First-principles data

Task: estimate the LDA result for Zn₆P₃IBr₂ (P31m, trigonal).
Answer: energy of mixing from Zn2PI and Zn2PBr in the P3m1 structure -1.545 meV/atom